First-principles data

| Compound | Space group | Functional | net magnetization [μ_B/atom] |
|---|---|---|---|
| trigonal LaPaN2Se | P3m1 | r²SCAN+rVV10 | 0.00 |
| rhombohedral TlIrO3 | R-3 | vdW-DF3-opt2 | 0.00 |